DFT results

CCSD(T)//PBE0-D3(BJ) gives the gas-phase reaction [La(OH)3]2 → 2 La(OH)3 (remark: not checked against measurements) an enthalpy of dissociation at 298 K of 230.4 kJ/mol.
transition-state theory on PBE0-D3(BJ) predicts that the gas-phase reaction PbEt2 → PbHEt + C2H4 (remark: not checked against measurements; the saddle lies below the separated products) has a log10 of the high-pressure-limit rate constant in s⁻¹ at 200 °C of 2.0, a log10 of the high-pressure-limit rate constant in s⁻¹ at 300 °C of 4.0 and a log10 of the high-pressure-limit rate constant in s⁻¹ at 400 °C of 5.4.
r2SCAN on r2SCAN+rVV10 geometries gives a surface Ru atom (bonded to 9 Ru, and to N of the adsorbate; 0.9 Å below the adsorbate-free surface's top heavy atom) beside intact adsorbed NO on Ru(0001), with a quarter layer of O in hcp hollows (2×2) (coverage 0.99 per nm²) a Bader atomic charge q(Ru) in the electronic ground state of 0.27 e and a Bader charge on core-ionised Ru, counting the hole's positive charge of -0.04 e.
r2SCAN + T-matrix gives substitutional zirconium on the gallium site in monoclinic Ga2O3 (octahedrally coordinated Ga site, q = +1) (remark: not checked against measurements; the defect's scattering is probably a little low; a weak resonance can come from the cell's size) a resonant frequency of phonon–defect scattering of 2.8 THz.
ωB97X-D3(BJ) predicts that the product complex (PC) for the ligand exchange ZnCl2(g) + AlH(CH3)2(g) → ZnHCl(g) + Al(CH3)2Cl(g) (singlet state) has a S_rel (298 K, 1 bar, separated reactants as zero) of -156.7 J/(mol K), a d(Cl–Al) of the additional bond between the reactants of 2.30 Å, a Mayer bond order (MBO) of the additional Cl–Al bond linking the reactants of 0.58 and a Σq_Hirshfeld (atoms of reactant 1) of 0.11 e.
HISS predicts that V_O with added H near the a-HfO2/a-InGa3Zn2O8 interface (distance from interface 1 into the amorphous InGa3Zn2O8: 2.5 Å) (remark: one site in one model; one charge is only metastable; the glass itself may hold the carrier; the passivant doesn't stay bonded at the defect; includes a wider rearrangement of the stack; the same calculation in HSE06 missed its lab check) has a thermodynamic transition level ε(+3/+1) relative to the valence band maximum of amorphous InGa3Zn2O8 of 3.82 eV.
r2SCAN+rVV10 predicts that the reaction Y* + 3 F* + 3 HNMe2(g) → Y vacancy + Y(NMe2)3(g) + 3 HF(g) at a top Y atom (originally bonded to 8 F) on YF3 (010) surface (cell area 1.66 nm²) (remark: this method missed its lab check on which materials etch) has an overall reaction energy per atom removed of 10.93 eV.
LAK on r2SCAN geometries predicts that an O atom (bonded to 1 In, 2 Ga and 1 Zn; 3.81 Å from the defect) at an O vacancy holding one H (charge +1; as H on metal; the missing O was bonded to 2 Ga and 2 Zn; nearest metals Zn at 1.6 Å, Zn at 2.2 Å, Ga at 2.3 Å, Ga at 2.6 Å and Ga at 3.5 Å) in a-InGaZnO4 model prepared by cooling at 3 K/ps (remark: such values missed their lab check; a learned potential made the glass) has a NQCC C_Q for ¹⁷O of -3.04 MHz.
HSE06 + transition-state theory with a kT/h prefactor gives an N vacancy near the interface of Si3N4 on the polar faces of GaN (3.4 Å into the amorphous Si3N4 from interface 1, the Ga face, (0001), of GaN against Si3N4, total charge +2, reaction: H in the N vacancy → the vacancy + H on a nearby anion) (remark: one path at one site in one model; not checked against measurements) a common logarithm of the zero-point-corrected back-reaction rate in s⁻¹ at 125 °C of -8.8 and a common logarithm of the zero-point-corrected back-reaction rate in s⁻¹ at 400 °C of 0.3.
PBEsol predicts that (In, Nb):ZrO2, antipolar orthorhombic Pbca, In/(all cations) = 12.5%, Nb/(all cations) = 12.5% (fully relaxed, single Zr24In4Nb4O64 SQS) (remark: not checked against measurements) has an energy relative to the polar orthorhombic Pca2_1 phase of -8.9 meV per formula unit.
optB88-vdW//r2SCAN+rVV10 predicts that the reaction [C5HF6O2]* + MoCl5 → Cl* + [C5HF6O2]MoCl4 at a full inhibitor layer of hexafluoroacetylacetone (enol) (bound by Hhfac + OH* → C5HO2F6* + H2O; 2.7 per nm²), less one molecule per cell, on OH-terminated amorphous Al2O3 (7.2 OH nm⁻²) (supercell area of 1.11 nm²) (remark: not checked against measurements; one patch of a glass that a learned potential made; the separated products may be too high; the slab has a lower form) has a ΔEr for non-interacting reactants going to non-interacting products of 0.54 eV.
rev-vdW-DF2 gives BHBr2* → BHBr* + Br* on Mo(321) (remark: not checked against measurements) an energy of reaction with all species adsorbed separately of -1.12 eV.
ωB97M-V//ωB97X-D3(BJ) gives vapor-phase BCl(NH3) splitting into neutral BCl and NH3 fragments (remark: not checked against measurements) a bond dissociation energy (BDE) at 0 K of 0.21 eV.
RPBE+D4 predicts that interstitial H at the coincidence interface of tetragonal MoSi2(110) with two sheets of graphene (one solute atom per 0.71 nm², matched at 4:13 surface cells, rotated by 13.9°, graphene strained by 2.1% and 1.8%) (remark: the same calculation in r2SCAN missed its lab check; an idealized interface, with no sites tried inside the graphene) has a change in ideal work of separation per segregant atom, Rice-Wang thermodynamic model, segregant on the MoSi2 fracture surface (negative if embrittling) of -0.34 eV.
ωB97X-D3(BJ) predicts that gaseous CHF=CF⁻ (singlet, anion of: 1,2-difluorovinyl radical) has a zero-point vibrational energy (ZPVE) of 0.622 eV, an ω_min (harmonic) of 241 cm⁻¹ and a maximum harmonic wavenumber ν̃_max of 3211 cm⁻¹.
r2SCAN+rVV10 gives a C atom (bonded to H and 2 C) of intact adsorbed hexafluoroacetylacetone (enol) on hydroxylated m-HfO2(-111) with terminal and bridging OH coverages of 2.3 and 2.3 nm⁻² (areal coverage of 0.76 per square nanometer) (remark: at best metastable, as a reacted form is lower; a bond of the surface opens) a bonded C–H distance of 1.08 Å, a shortest C–C bond length of 1.35 Å, a longest C–C bond of 1.51 Å and a height along the surface normal, measured from the adsorbate-free slab's topmost heavy atom of 1.3 Å.
PBEsol on r2SCAN+rVV10 geometries predicts that Ti-site co-doped Ruddlesden-Popper Sr3Ti2O7 (1 Al + 1 Nb per 2-formula-unit cell) (lowest arrangement found, stress-free, space group Amm2, the ideal Ruddlesden-Popper cell's axes a ≤ b) (remark: not checked against measurements) has an avg. Al Born effective charge (BEC, aa component) of 4.02 e, a ⟨Z*bb⟩ of Al of 4.02 e, an average Born effective charge of Al along the c axis of 3.53 e, an avg. Nb Born effective charge (BEC, aa component) of 6.26 e, a ⟨Z*bb⟩ of Nb of 6.26 e and an average Born effective charge of Nb along the c axis of 6.90 e.
transition-state theory with Eckart tunneling on PW6B95-D3(BJ)//ωB97X-D3(BJ) predicts that the homogeneous gas reaction WOCl4 + SiH4 → W(SiH3)(OH)Cl4 (addition route) (remark: not checked against measurements; may be far slower at low pressure) has a log10 rate constant (cm3 molecule-1 s-1, 100 °C, high-P limit) of -39.9, a log10 rate constant (cm3 molecule-1 s-1, 200 °C, high-P limit) of -34.4, a log10 rate constant (cm3 molecule-1 s-1, 300 °C, high-P limit) of -30.7 and a log10 rate constant (cm3 molecule-1 s-1, 400 °C, high-P limit) of -28.0.
scalar-relativistic MP2 predicts that the Fe–Ba pair (neutral atoms, isolated) (lowest potential curve found, separated-atom asymptote set to zero) (remark: not checked against measurements) has an interaction energy ΔE_int at 0.9 Å of 240.8 eV, an interaction energy ΔE_int at 1 Å of 144.0 eV, an interaction energy ΔE_int at 1.1 Å of 87.16 eV and an interaction energy ΔE_int at 1.2 Å of 52.50 eV.
r2SCAN+rVV10 gives one Zn atom on substrate-free monolayer 1H-MoSe2 with a Mo-centred vacancy complex that includes all six Se neighbours, three from each face (remark: this method missed its lab check; the empty opening is metastable) an E_sheet + E_free atom − E_sheet+atom at the most stable site of 3.38 eV, an E_f at the lowest-energy site (μ_Zn = bulk Zn) of -1.70 eV and an energy at the most stable site relative to an adatom on the pristine sheet of -3.18 eV.
r2SCAN predicts that Ta [Im-3m] (in biaxial tension in (100), equal strains in the plane, free along its normal) has an average in-plane true stress at 15% biaxial strain of 24.7 GPa, an average in-plane true stress at 15.2% biaxial strain of 24.8 GPa, an average in-plane true stress at 15.5% biaxial strain of 24.7 GPa, an average in-plane true stress at 15.8% biaxial strain of 24.2 GPa and an average in-plane true stress at 16% biaxial strain of 22.5 GPa.
PBEsol ΔSCF on r2SCAN+rVV10 geometries predicts that a C atom (in C2H7NSi; bonded to 3 H and N; one of 2 alike) of the adsorbed product of the step O-SiH(NMe2)2* + H → O-SiH(NMe2)* + HNMe2 (earlier: SiH(NMe2)3 binds at O-H and loses NMe2 as HNMe2) on SiO2(101) (α-cristobalite, single SiOH: 4.9 nm⁻²) (areal coverage of 0.61 per square nanometer) (remark: not checked against measurements; the product may have lower forms) has a C 1s core-electron binding energy shift (ΔCEBE) from C attached to 3 H and one N in gaseous (Me2N)3SiH of 0.21 eV.
r2SCAN+rVV10 in VASP predicts that H2O adsorbate on a fluorinated m-ZrO2(-111) slab, 18.0 F atoms/nm² (intact molecule, surface coverage 0.75 nm^-2) (remark: not checked against measurements; the surface is metastable, as it has a lower form; a bond of the surface opens) has an adsorption energy E_ads (negative = exothermic) of -1.12 eV.
r2SCAN gives the germanium–vacancy pair (v_Si–Ge_Si) in diamond cubic Si [Fd-3m, cubic] (ground-state structure at each charge state q) a lowest principal value of the elastic dipole tensor for q = +1, EF = E_VBM (positive = expansive) of -7.9 eV, an intermediate principal value of the elastic dipole tensor (positive = expansive) for charge state +1, Fermi level at the VBM of -6.4 eV and an elastic dipole tensor, max. principal value (q = +1, EF at VBM, > 0 for expansion) of 2.2 eV.